With r2SCAN + T-matrix and Boltzmann transport, we obtain for a Sb_Ga center in α-gallium mononitride (charge +2, no free-carrier scattering, 1e20 defects/cm³, averaged over directions) (remark: this method missed its lab check on dopants that give free carriers) a lattice thermal conductivity at 300 K (with only the defect's mass change) of 163 W/(m K).

With HSE06 on r2SCAN+rVV10 geometries, we obtain for Pca2₁ ZrO2 with 6.25% Nd on cation sites, compensated by vacancies on 1.56% of O sites (stress-free, one quasi-random Zr30Nd2O63 cell, uniform polarization reversal through the tetragonal structure) (remark: not checked against measurements) a switching barrier of 38.8 meV per formula unit.

With ωB97M(2)//PBE0-D3(BJ), we obtain for the gas-phase reaction GeH2(PMe3) → GeH2 + PMe3 (remark: not checked against measurements) a bond dissociation enthalpy at 298 K of 142.1 kJ/mol.

Calculations on a surface Mo atom (bonded to 10 Mo, and to C and O of the adsorbate; 0.1 Å above the adsorbate-free surface's top heavy atom) beside intact adsorbed acetone on bare Mo(110) surface (coverage 0.89 per nm²) with r2SCAN on r2SCAN+rVV10 geometries yield a Bader charge of Mo (ground state) of 0.33 e and a Bader charge of Mo (with the core hole, counting its charge) of -0.13 e.